crystal, space group, case, method, remark, result
amorphous indium-zinc oxide (1:5 In:Zn), -, "O atom (bonded to 4 Zn; 2.65 Å from the defect) at interstitial H (charge -1; as a hydroxyl; nearest metals Zn at 2.4 Å, Zn at 2.4 Å, Zn at 2.6 Å, Zn at 2.8 Å and In at 2.9 Å)", DFT (r2SCAN), "not checked against measurements; a learned potential made the glass; it may ionize in a larger cell; metals trap two of the electrons, and in HSE06 such forms are almost never as stable as charge +1; without the cell's charged background, about 0.2 eV higher per unit of positive charge; with the core hole its sign may differ", initial-state O 1s binding-energy shift (relative to its element's mean in the defect-free film) 0.04 eV; initial-state O 1s binding-energy shift (relative to the same atom without the defect) 0.13 eV
hydroxylated α-Al2O3(0001) surface with 15.3 bridging OH groups per nm², -, "band of the Al-O stretch of OH bonded to two Al and Hf (the higher in wavenumber of 2 such; one mode per cell) at the reacting site after the step O-H* + O-HfCl3* → (O)2HfCl2* + HCl (earlier: HfCl4 binds at O-H and loses Cl as HCl), simulation cell of 1.4 nm²", r²SCAN+rVV10, "such values missed their lab check in r2SCAN+rVV10; the product may have lower forms; less sure, as it couples to atoms that were held", harmonic wavenumber 693 cm-1
gaseous Ni(OAc), -, name: (acetato)nickel, CCSD(T)//ωB97X-D3(BJ), "not checked against measurements; a ground state's spin is unsure; this method's vertical and adiabatic electronic energies are in an impossible order, so at least one is poor", adiabatic electron affinity 0.50 eV
W–O bond cleavage in WO2(OH)-OWO2OH (a cluster model of WO3) by H3PO4 in aqueous solution, -, "extra explicit waters: 6, etchant: 1 M, path: new group binds to the metal first", r²SCAN-D4/SMD//B3LYP-D4, "this method missed its lab check; the change with temperature is unreliable; the vibrations don't confirm a saddle; the metal has fewer neighbors than in many solids, so may react far more easily than its film; the metal may hold too few waters; ωB97M-V's barriers on metals are below measured ones; forms with a further bridge, which can be much lower, were left out", "log10 of the Eyring rate per bond in s⁻¹ (80 °C, 1 mol/L of etchant) 7.0; log10 of the Eyring rate per bond in s⁻¹ (160 °C, 1 mol/L of etchant) 8.0"
amorphous indium-gallium oxide (1:1 In:Ga), -, "O atom (bonded to 2 In and 1 Ga; 3.60 Å from the defect) at an O vacancy (charge 0; the missing O was bonded to 3 In and 1 Ga; nearest metals In at 1.7 Å, Ga at 1.8 Å, In at 2.2 Å, In at 2.6 Å and Ga at 3.0 Å)", DFT (r2SCAN), such values missed their lab check; a learned potential made the glass, quadrupole coupling C_Q of ¹⁷O 4.62 MHz; field-gradient asymmetry η 0.79
C-type yttrium oxide, -, "N substituting for O adjacent to F substituting for O, charge -1, spin 1/2, about C1 symmetry, nucleus: Y with 5 O at 2.23 to 2.36 Å and 1 F at 2.32 Å, with the most spin", hybrid DFT (HSE06), "hardly checked against measurements for such a metal; this charge is never the stable one; the orbital term is left out, and may be large; the isotropic part lacks core polarization", isotropic ⁸⁹Y hyperfine coupling a -33.6 MHz; axial ⁸⁹Y hyperfine coupling b (A∥ = a + 2b) -3.25 MHz
free-standing (100) slab of tetragonal (P42/nmc) ZrO2 with 8 cation layers, -, "indexing cell 3.6 Å × 3.6 Å × 5.2 Å, H2O uptake of 3 per 37 Å² per side", r²SCAN on r²SCAN+rVV10 geometries, not checked against measurements; it may have no barrier to the lower form; only metastable, energy relative to the bulk monoclinic (P21/c) phase and free H2O at 0 K 24.2 meV per cation
clean α-MoO3(010) surface with an adsorbed W_3 cluster, -, "best structure from the search, no reaction with the substrate", r²SCAN+rVV10, this method missed its lab check; an atom lies within the surface; may include a change of the surface itself; includes a change of depth between the clusters; rests on an intact structure that is metastable against reacting with the surface, energy to detach one atom as an isolated adatom -0.47 eV
O vacancy near the amorphous Al2O3/amorphous SiO2 interface, -, "2.6 Å into the amorphous Al2O3 from interface 1, total charge 0, reaction: the O vacancy + H2 → 2 H on its cations", r²SCAN+rVV10, one path at one site in one model; not checked against measurements, energy of the initial state relative to the neutral site alone and H2 in the gas 0.92 eV; energy of the transition state relative to the neutral site alone and H2 in the gas 1.12 eV; energy of the final state relative to the neutral site alone and H2 in the gas -1.22 eV
HfZrO4, Pc, "C on O's site, on the O site with 2 Hf + 2 Zr neighbours at a mean 2.19 Å, net spin 0 μB at charge +2 and 1 μB at charge +1, in a metastable form at charge +2", DFT (r2SCAN), "one charge is never the lowest (negative U); the host also self-traps holes; such barriers missed their lab check, and real ones can be far lower", classical capture barrier from the configuration-coordinate curves (hole capture at charge +1) 0.14 eV; Marcus capture barrier (hole capture at charge +1) 0.09 eV
"fluorinated wurtzite ZnO(10-10), with 11.9 F per nm²", -, "ligand transfer F* + SiH2Cl2 → Cl* + SiH2FCl, which hands Cl to a top Zn atom (originally bonded to 4 F and 1 O), 1.34 nm² cell", RPBE//r²SCAN+rVV10, "not checked against measurements; the surface is metastable, as it has a lower form", "adsorption energy before reaction (negative if bound) 0.38 eV; reaction energy (from the separated reactants to the separated products) -0.79 eV; reaction energy (from the separated reactants to the adsorbed products, before desorption) -0.43 eV; desorption energy of the gaseous product -0.36 eV"
F dopant at the O site of amorphous Ga-Zn-O with cation ratio Ga:Zn = 5:1, -, site mean, hybrid DFT (HSE06), a learned potential made the glass; not checked against measurements, "Fermi level, counted upwards from the conduction band minimum, at which the ion takes two electrons and parts into a neutral O vacancy and a distant ion (charge +1) -0.09 eV"